Simulation summary

beta-N<sub>4</sub>Si<sub>3</sub>, tantalum interstitial, charge +2, spin 3/2, about S6 symmetry, nucleus: N with 3 Si at 1.72 to 1.74 Å, 3.28 Å from the atom with the most spin, mean of 6 alike / DD-PBE0 on HSE06 geometries / ¹⁴N isotropic hyperfine coupling constant: 1.57 MHz / b(¹⁴N) in A∥ = a + 2b: 0.46 MHz / ¹⁴N nuclear quadrupole coupling constant: -2.30 MHz / integrated spin magnetization in the atom's Voronoi volume: 0.035 electrons